First-principles data

Task: estimate the LAK on r2SCAN geometries result for an O atom (bonded to 2 In and 1 Ga at 1.83 to 2.10 Å) in amorphous indium gallium oxide with an atomic In:Ga ratio of 3:1 (defect-free, quenched sample 7) (remark: such values missed their lab check; a learned potential made the glass).
Answer: quadrupole coupling C_Q of ¹⁷O 4.58 MHz

Task: estimate the DFT-HSE06 result for Fe substituting for Zn in ordered Mg0.25Zn0.75Se (space group P-43m) (an ordered alloy) (remark: this method missed its lab check).
Answer: highest stable charge 1 e and lowest stable charge 0.00 e

Task: estimate the HISS + one-dimensional multiphonon theory with HSE06 coupling result for an oxygen divacancy in baddeleyite-type hafnium dioxide (on the O site with 3 Hf neighbours at a mean 2.08 Å and the O site with 3 Hf neighbours at a mean 2.08 Å, net spin 1 μB at charge +3 and 0 μB at charge +2) (remark: the pair isn't bound at some charges; from an extrapolated curve; other routes probably dominate; such values missed their lab check badly, and real capture can be far faster).
Answer: direct multiphonon capture cross-section at 300 K (electron capture at charge +3) 3.8e-20 cm²

Task: estimate the r2SCAN+rVV10 result for the reaction O-H* + O-B(NMe2)2* → (O)2B(NMe2)* + HNMe2 (later ligand exchange; following O-H* + B(NMe2)3 → O-B(NMe2)2* + HNMe2; the grafted B is bonded to one O of the surface) on amorphous SiO2 with 4.1 OH per nm² (1.45 nm² cell) (remark: one patch of a glass that a learned potential made).
Answer: H-N distance at the transition state (a bond that the reaction forms) 1.05 Å, B-O distance at the transition state (a bond that the reaction forms) 2.37 Å, O-H distance at the transition state (a bond that the reaction breaks) 1.73 Å and B-N distance at the transition state (a bond that the reaction breaks) 1.57 Å

Q: What does DFT-HSE06 give for the Sn–vacancy pair in cubic diamond (carbon) (net spin 1 μB at charge +1 and 2 μB at charge 0) (remark: from an extrapolated curve; such barriers missed their lab check, and real ones can be far lower)?
A: The classical capture barrier from the configuration-coordinate curves (hole capture at charge 0) is 2.07 eV.

Task: estimate the LAK on r2SCAN geometries result for a Zn atom (bonded to 4 O; 3.95 Å from the defect) at interstitial H (charge -1; as a hydroxyl; nearest metals Zn at 2.2 Å, Zn at 2.3 Å, Zn at 2.3 Å, Zn at 2.4 Å and Zn at 2.5 Å) in amorphous gallium zinc oxide with an atomic Ga:Zn ratio of 1:5 (remark: such values missed their lab check; a learned potential made the glass; it may ionize in a larger cell; metals trap two of the electrons, and in HSE06 such forms are almost never as stable as charge +1).
Answer: quadrupole coupling C_Q of ⁶⁷Zn 21.6 MHz

Q: What does harmonic transition-state theory on rev-vdW-DF2 give for the reaction Rh(acac)(cod)* → Rh(cyclo[CH2CH2CHCHCH2CHCHCH])(acac)* + H* on Rh(211) precovered with 11.2 B per nm² (1.78 nm² cell, acac: acetylacetonate, cod: 1,5-cyclooctadiene) (remark: this method missed its lab check on clean surfaces' barriers; the barrier may be far too high, as the path may not begin at the reactant's lowest pose; may be too fast, as any rise to the separated fragments isn't counted)?
A: The log10 of the reaction probability per collision from the gas (300 °C) is 0.0.

Task: estimate the TASK on r2SCAN+rVV10 geometries result for a shorted FeCAP made of (001)-oriented Pca21 Hf0.5Zr0.5O2 and Zr(0001) electrodes (8 cation planes thick, ordered alloy, hcp Zr strained to fit the film, abrupt single-domain model, polarization counted from cubic fluorite) (remark: the same calculation in r2SCAN+rVV10 missed its lab check; the electrode is strained by up to 6.6%; an electrode reconstructed; includes any change in the interface's bonding).
Answer: change in the electron barrier on polarization switching (pointing away from the electrode minus toward it) -0.57 eV

Task: estimate the DFT-r2SCAN result for an additional Cl atom in a-Ru70Ta30 (mean over cells) (remark: not checked against measurements; a most stable site has a host atom moved to another place, and a lower one may have been missed; a learned potential made the glass).
Answer: zero-point correction to the solution energy at the most stable site (from Cl2 gas) 0.03 eV

Task: estimate the PBE0-D3(BJ)//ωB97X-D3(BJ) result for the gas-phase ligand exchange Cu(dmap)2 + AlH(CH3)2 → CuH(dmap) + Al(dmap)(CH3)2 (dmap: 1-dimethylamino-2-propoxide) (remark: not checked against measurements).
Answer: transition-state enthalpy at 298 K (relative to the separated reactants, doublet path, step 2 of 2) -109.0 kJ/mol

Q: What does DFT-HSE06 give for vanadium substituting for Al in ordered Ga0.125Al0.875N (space group Cm) (an ordered alloy, on the 4b site with 4 N neighbours at a mean 1.89 Å, with the pure elements as reservoirs) (remark: a hybrid suits this metal reservoir poorly; not checked against measurements)?
A: The formation energy with Fermi level in mid gap is 1.32 eV, the most stable charge with Fermi level in mid gap is 0.00 e, the formation energy with Fermi level at valence band top (charge +2) is -2.20 eV, the formation energy with Fermi level at valence band top (charge +1) is -0.94 eV, the formation energy with Fermi level at valence band top (charge 0) is 1.32 eV and the formation energy with Fermi level at valence band top (charge -1) is 5.94 eV.

Q: What does HSE06+D3(BJ) give for interstitial H near the interface of amorphous Al2O3 on SnO(001) (4.9 Å into the amorphous Al2O3 from interface 2, bonded to 1 O at charge +1, bonded to 2 Al at charge -1) (remark: one site in one model; its depth differs with its charge)?
A: The net spin moment (charge state -1) is 0.00 μB, the length of the H atom's shortest bond, to Al (charge state -1) is 1.626 Å and the intrinsic atomic orbital (IAO) charge of the H atom (charge state -1) is -0.26 e.

Q: What does r2SCAN+rVV10 give for an O atom (in C5H2F5O2; bonded to H and C, and to Al of the surface; donating an H bond to O) of reacted hexafluoroacetylacetone (enol) (split into C5H2F5O2 (on Al and N) and F (on Al)) on clean AlN(10-10) slab (coverage 1.08 per nm²) (remark: other products may be lower)?
A: The bond length O-H is 1.01 Å, the bond length O-C is 1.42 Å, the bond length O-Al (to the surface) is 1.93 Å, the hydrogen-bond length from H to its acceptor (donated to O) is 1.66 Å and the height above the adsorbate-free surface's top heavy atom is 1.8 Å.

Q: What does HSE06-D3(BJ)//r2SCAN+rVV10 give for the reaction SbH* → Sb* + H* (decomposition of an adsorbed fragment; the group's H moves to a surface Ge atom that is three or more bonds from its site) bridging neighbouring atoms of two dimers in one row (Ge and Ge) on otherwise clean Ge(001)-2×1 (2.56 nm² cell) (remark: r2SCAN+rVV10 missed its lab check on barriers)?
A: The activation barrier is 1.36 eV and the reverse barrier is 1.70 eV.

Task: estimate the DFT-r2SCAN result for W substituting for Mo adjacent to a S monovacancy in 2H-molybdenum(IV) sulfide (2H polytype, at the measured lattice, charge 0).
Answer: Bader charge of Mo (mean over 2 atoms 2.5 Å from the defect's centre) 1.09 e, Bader charge of S (mean over 3 atoms 2.5 Å from the defect's centre) -0.66 e, Bader charge of S (mean over 2 atoms 3.3 Å from the defect's centre) -0.64 e, Bader charge of S (mean over 2 atoms 3.4 Å from the defect's centre) -0.63 e, Bader charge of Mo (mean over 2 atoms 3.4 Å from the defect's centre) 1.23 e and Bader charge of S (mean over 4 atoms 4.0 Å from the defect's centre) -0.62 e

Q: What does r2SCAN+rVV10//rev-vdW-DF2 give for the dissociation of adsorbed HCOOH into HCOO* and H* on Ru(10-15) bearing 2.2 trimethylenemethane per nm² (1.35 nm² cell, tmm: trimethylenemethane) (remark: the same calculation in rev-vdW-DF2 missed its lab check on clean surfaces' barriers; the layer has a lower arrangement that the search missed; the barrier may be too high, as the path starts above the reactants' lowest state; counts from the reactant's rearranged layer; the top may be too high, as its layer is in a higher form than the reactant's; the search may have missed a lower arrangement of the layer)?
A: The energy of the transition state less that on the clean surface, both relative to the gas is 0.29 eV.